α-LiGaO2(11-20) surface
functional: RPBE
RPBE molecular adsorption energy of H2: -0.10 eV

Co2SnAs (space group P21/c), (010) surface
functional: RPBE
RPBE molecular adsorption energy of H2: -0.13 eV

hexagonal ZrO(10-11) surface
functional: RPBE
RPBE molecular adsorption energy of H2: -0.30 eV